Computed values

Hf3Ti3CoTe2 (space group P-62m) by r2SCAN meta-GGA → electron occupation of the 5s subshell per tellurium atom 1.5, Te 5s-band center vs. EF (occupied states) -13.62 eV, electron occupation of the 5p subshell per tellurium atom 4.2, Te 5p-band center vs. EF (occupied states) -5.53 eV
hexagonal Mg14CuSb (space group P-6m2, No. 187) by r2SCAN meta-GGA → real permittivity ε′ at 633 nm -31, ε″(633 nm) 19
Mn4Pt15Zn (space group P4/mmm) by r2SCAN meta-GGA → heat of formation -0.49 eV atom⁻¹
tetragonal Ta2MnFe5B2 (space group P4/mbm, No. 127) by r2SCAN meta-GGA → mean atoms-in-molecules (AIM) charge on Ta 1.30 e, mean atoms-in-molecules (AIM) charge on Mn 0.27 e, mean atoms-in-molecules (AIM) charge on Fe -0.24 e, mean atoms-in-molecules (AIM) charge on B -0.83 e
monoclinic RbPuSn2F8 (space group P2/m, No. 10) by r2SCAN+rVV10 → absolute local spin moment on Pu including SOC 4.17 Bohr magnetons, total spin magnetization with SOC 4.86 μB per formula unit
tetragonal CaAu2Br8 (space group I422, No. 97) by r2SCAN+rVV10 → heat of formation -0.72 eV atom⁻¹
monoclinic LiTl2NpSe4 (space group P2/m, No. 10) by r2SCAN+rVV10 shifted to the HSE06 gap → refractive index in the long-wavelength limit 3.72, electronic part of the relative permittivity (εel) 13.8, n(589 nm) 2.91, long-wavelength refractive-index anisotropy 1.114, refractive-index anisotropy at 589 nm 0.338, threshold energy for direct absorption of 1 per micrometer 0.67 eV
orthorhombic Ti6NbBi (space group Amm2, No. 38) by r2SCAN meta-GGA → plasma energy 1.63 eV, r.m.s. Fermi speed 1.41 ×10⁵ m/s, figure of merit ρ0λ 28.6 ×10⁻¹⁶ Ω m², minimum plasma frequency 0.85 eV, ωp,max 1.96 eV, ρλ along the most favorable axis 20.3 ×10⁻¹⁶ Ω m²
PaCuSi (space group P63/mmc) by r2SCAN meta-GGA → interband part of Im ε(ω) at a photon energy of 0.5 eV 66, interband part of Im ε(ω) at a photon energy of 0.75 eV 56, interband part of Im ε(ω) at a photon energy of 1 eV 25, interband part of Im ε(ω) at a photon energy of 1.25 eV 22, interband part of Im ε(ω) at a photon energy of 1.5 eV 27, interband part of Im ε(ω) at a photon energy of 2 eV 23
rhombohedral ScHf4N5 (space group R-3m, No. 166) by r2SCAN meta-GGA → interband part of Im ε(ω) at a photon energy of 3 eV 0.61, interband part of Im ε(ω) at a photon energy of 5 eV 3.2
rhombohedral Ti2AlC (space group R-3m, No. 166) by r2SCAN meta-GGA → avg. Im ε_inter for λ from 800 to 2500 nm 26
tetragonal Ba4LaSe5 (space group I4/mmm, No. 139) by r2SCAN+rVV10 → Se 4p-band center vs. EF (occupied states) -3.56 eV